DFT results

[r2SCAN] Co₁₀InRh₃Ni₂ [No. 6]: mean density of states in a window of roughly ±0.4 eV centred on EF = 0.920 states/eV per atom, DOS spin polarization near EF = -65.63 %, largest atomic spin magnetic moment = 2.069 μ_B, formation energy referenced to the R3m phases of Co₅In₂Ni and Co₅Rh₂Ni = -50.81 meV per atom
[LDA] Y₂Au₂ZnHg₂ [No. 8]: mean density of states in a window of roughly ±0.4 eV centred on EF = 0.541 states/eV per atom
[v2-sregTM] TiAu₄ [No. 12], substitutional lead on the gold site (PbAu), 1-in-24 replacement: mean density of states in a window of roughly ±0.4 eV centred on EF = 0.734 states/eV per atom
[r2SCAN] A15 Cr₃Ir, substitutional zinc on the iridium site (ZnIr), 1-in-8 replacement: mean density of states in a window of roughly ±0.4 eV centred on EF = 1.206 states/eV per atom
[r²SCAN+rVV10] CrAl₃ [No. 139], substitutional molybdenum on the chromium site (MoCr), 1-in-8 replacement: mean density of states in a window of roughly ±0.4 eV centred on EF = 0.289 states/eV per atom, DOS spin polarization near EF = -11.71 %, cell spin magnetic moment = 1.11 μ_B, largest atomic spin magnetic moment = 2.938 μ_B
[HSE06] SrCaMg2Co2Ga4 [P4/mmm]: mean density of states in a window of roughly ±0.4 eV centred on EF = 0.230 states/eV per atom, DOS spin polarization near EF = 48.43 %, largest atomic spin magnetic moment = 1.233 μ_B
[HISS] MnAl₅ [No. 11], substitutional tin on the aluminum site (SnAl) (site 4 of 4), 1-in-30 replacement: mean density of states in a window of roughly ±0.4 eV centred on EF = 0.307 states/eV per atom
[r2SCAN] Pd₅HgSe [No. 123]: mean density of states in a window of roughly ±0.4 eV centred on EF = 0.359 states/eV per atom
[HSE06] ScZrAl [No. 107], substitutional tantalum on the zirconium site (TaZr), 1-in-9 replacement: mean density of states in a window of roughly ±0.4 eV centred on EF = 0.542 states/eV per atom
[r2SCAN] Pd2Ge [P31m], Al substituting for Ge (site 2 of 2), 1 in 9: mean density of states in a window of roughly ±0.4 eV centred on EF = 0.255 states/eV per atom
[PBEsol] Mg₅Pt₆Al [No. 71], substitutional gold on the platinum site (AuPt) (13-fold site), 1-in-12 replacement: mean density of states in a window of roughly ±0.4 eV centred on EF = 0.216 states/eV per atom
[r2SCAN] Ti₂AlN [No. 194], substitutional silver on the aluminum site (AgAl), with 25% silver: mean density of states in a window of roughly ±0.4 eV centred on EF = 0.444 states/eV per atom